PBE0 run on rhombohedral Al6PAs5 in R3, #146, at the lattice parameters of Ga6PAs5 finished: theoretical minimum vertical band gap = 3.323 eV, median optical transition energy = 5.920 eV
r2SCAN+D3(BJ)-ATM run on C12H4Cl4S4 in P21/c, at 3 GPa (remark: doubtful) finished: conduction-band effective mass = 7.46 m_e